We ran DFT (PBEsol) on PaRh2Cu (space group P4/mmm) and found that its density is 13.21 g/cm^3 and its density of states at the Fermi level is 0.32 per eV per atom.

We ran DFT (PBEsol) on vanadium tetraphosphide (space group C2/c) and found that its formation energy per atom is -0.44 eV per atom.

We ran hybrid DFT (HSE06) on Rb2CuGaF6 (space group Fm-3m) and found that its mean atomic volume is 14.9 Å³/atom.

We ran DFT (r2SCAN) on Cs2NaAuO2 (space group Ibam) and found that its mean atomic volume is 23.5 Å³/atom.

We ran DFT (r2SCAN) on L12 Pt3Zn (space group Pm-3m) and found that its hyperbolic bandwidth is 0.00 eV, its C* value in CIELAB colour space is 7, its lightness L* is 86, its colour coordinate a* is -6, its color coordinate b* is 4 and its minimum plasma energy over polarizations is 6.59 eV.

When Li<sub>6</sub>NiSi<sub>2</sub> (space group R-3m) is calculated with DFT (r2SCAN), the mean atomic volume is 15.7 Å³/atom.

When Ba<sub>2</sub>CuLiTe<sub>4</sub> (space group P-4m2) is calculated with r²SCAN+rVV10, the formation energy per atom is -1.24 eV per atom.

We ran DFT (r2SCAN) on CaPtGa (space group Pnma) and found that its hyperbolic bandwidth is 0.00 eV, its lightness L* is 78, its colour coordinate a* is -7, its minimum plasma energy over polarizations is 3.43 eV, its negative of the ratio of the real to the imaginary part of the permittivity at 532 nm is 0.42 and its reflectance (532 nm) is 55 %.

We ran vdW-DF3-opt2 on zirconium monohydride (space group P4/nmm) and found that its formation energy per atom is -0.38 eV per atom.

We ran hybrid DFT (HSE06) on O<sub>2</sub>Sc<sub>2</sub>Se<sub>11</sub>Ta<sub>4</sub> (space group P-3m1) and found that its theoretical bandgap is 0.00 eV.

When thorium disilicide (space group I4<sub>1</sub>/amd) is calculated with isotropic Eliashberg theory in PBEsol, the isotropic Migdal–Eliashberg critical temperature is 3.0 K. When ThSi2 (I41/amd) is measured, the superconducting temperature is 3.2 K (ThSi2 type (tI12)).

When In2O2IBr (space group Pmm2) is calculated with hybrid DFT (HSE06), the theoretical E<sub>g</sub> (direct) is 2.19 eV.

We ran DFT (r2SCAN) on HfLiRh<sub>2</sub> (space group Fm-3m) and found that its resistivity ρ at 300 K is 7.1 μΩ-cm.

We ran DFT (r2SCAN) on CdKP (space group P6<sub>3</sub>/mmc) and found that its mean atomic volume is 27.8 Å³/atom.

We ran DFT (PBEsol) on CdCu<sub>2</sub>La<sub>2</sub> (space group P4/mbm) and found that its mean atomic volume is 23.1 Å³/atom.

When MgPd<sub>2</sub>Sb (space group Fm-3m) is calculated with DFT (r2SCAN), the mean atomic volume is 17.1 Å³/atom.

When Cl<sub>2</sub>O<sub>4</sub>SSn (space group P4/n) is calculated with r²SCAN+rVV10, the theoretical bandgap is 3.54 eV.

We ran DFT (r2SCAN) on F<sub>6</sub>Na<sub>3</sub>Tl (space group P-3c1) and found that its formation energy per atom is -2.60 eV per atom.

We ran vdW-DF-cx on Nb2Sb3S5 (space group P-6m2) and found that its formation energy per atom is -0.66 eV per atom.

When SrCd2Bi2 (space group P-3m1) is calculated with DFT (r2SCAN), the formation energy per atom is -0.50 eV per atom.

When CaLiSb (space group P6<sub>3</sub>mc) is calculated with DFT (r2SCAN), the density is 3.78 g/cm^3, the E<sub>hull</sub> (compound itself excluded from the hull) is 28 meV atom⁻¹ and the cohesive energy is 3.15 eV per atom.

We ran linear response in PBEsol on LiPd2H (space group I4/mmm) and found that its electron-phonon coupling constant λ is 0.19.

We ran r²SCAN+rVV10 with independent particles and HSE06's gap, where absorption reaches 1 per μm on AsBaNa (space group P-62m) and found that its photon energy at α = 1 × 10⁴ cm⁻¹ is 1.62 eV.

We ran hybrid DFT (HSE06) on N<sub>4</sub>PRbW (space group P6<sub>3</sub>) and found that its theoretical bandgap is 3.46 eV.